tetragonal AlCu$_{3}$ in #123 was studied in r2SCAN, where its resistivity from phonons at 300 K (in the basal plane) equals 4.126 μΩ cm, its resistivity from phonons at 300 K (along c) equals 3.952 μΩ cm, its electron-phonon coupling constant λ equals 0.287 and its electrons' mean free path at 300 K equals 18.58 nm.

Within PBEsol, tetragonal GeLuZr in #129 (on the lattice of ScZrGe) is found to have a resistivity from phonons at 300 K (in the basal plane) of 33.02 μΩ cm, a resistivity from phonons at 300 K (along c) of 64.56 μΩ cm, an electron-phonon coupling constant λ of 0.437 and an electrons' mean free path at 300 K of 4.155 nm.

hexagonal B$_{4}$HfY in #191 (1 + 1 superlattice) was studied in PBEsol, where its resistivity from phonons at 300 K (in the basal plane) equals 6.836 μΩ cm, its electron-phonon coupling constant λ equals 0.253 and its electrons' mean free path at 300 K equals 17.42 nm.

Within r2SCAN, hexagonal GaN$_{2}$SiTi$_{4}$ in #187 is found to have a resistivity from phonons at 300 K (in the basal plane) of 22.99 μΩ cm, a resistivity from phonons at 300 K (along c) of 50.68 μΩ cm, an electron-phonon coupling constant λ of 0.409 and an electrons' mean free path at 300 K of 5.076 nm.

Within PBEsol, trigonal Al$_{3}$IrNiRu in #156 (on the lattice of RuCoNiAl3) is found to have a resistivity from phonons at 300 K (in the basal plane) of 7.453 μΩ cm, a resistivity from phonons at 300 K (along c) of 7.011 μΩ cm, an electron-phonon coupling constant λ of 0.194 and an electrons' mean free path at 300 K of 30.96 nm.

Within r2SCAN, tetragonal In$_{2}$SiZr in #139 is found to have a resistivity from phonons at 300 K (in the basal plane) of 33.48 μΩ cm, a resistivity from phonons at 300 K (along c) of 24.10 μΩ cm, an electron-phonon coupling constant λ of 0.776 and an electrons' mean free path at 300 K of 4.408 nm.

Within PBEsol, tetragonal Ga$_{4}$HfV$_{2}$ in #139 (remark: doubtful) is found to have a resistivity from phonons at 300 K (in the basal plane) of 39.91 μΩ cm, a resistivity from phonons at 300 K (along c) of 41.65 μΩ cm, an electron-phonon coupling constant λ of 0.179 and an electrons' mean free path at 300 K of 9.527 nm.

Within r2SCAN, trigonal AuTiZn in #164 (on the lattice of TiRhZn) is found to have a resistivity from phonons at 300 K (in the basal plane) of 37.77 μΩ cm, a resistivity from phonons at 300 K (along c) of 12.26 μΩ cm, an electron-phonon coupling constant λ of 0.369 and an electrons' mean free path at 300 K of 6.712 nm.

Within r2SCAN, trigonal C$_{2}$NVZr$_{2}$ in #164 is found to have a resistivity from phonons at 300 K (in the basal plane) of 77.25 μΩ cm, a resistivity from phonons at 300 K (along c) of 151.9 μΩ cm, an electron-phonon coupling constant λ of 0.811 and an electrons' mean free path at 300 K of 2.561 nm.

Within PBEsol, hexagonal Pt$_{3}$W in #194 is found to have a resistivity from phonons at 300 K (in the basal plane) of 16.48 μΩ cm, a resistivity from phonons at 300 K (along c) of 47.60 μΩ cm, an electron-phonon coupling constant λ of 0.294 and an electrons' mean free path at 300 K of 7.452 nm.

hexagonal AlRu$_{5}$ in #189 was studied in PBEsol, where its resistivity from phonons at 300 K (in the basal plane) equals 53.70 μΩ cm, its resistivity from phonons at 300 K (along c) equals 57.37 μΩ cm, its electron-phonon coupling constant λ equals 0.848 and its electrons' mean free path at 300 K equals 1.899 nm.

Y2ScRh3 in P4/mmm was studied in r2SCAN, where its resistivity from phonons at 300 K (in the basal plane) equals 5.283 μΩ cm, its resistivity from phonons at 300 K (along c) equals 4.990 μΩ cm, its electron-phonon coupling constant λ equals 0.108 and its electrons' mean free path at 300 K equals 29.34 nm.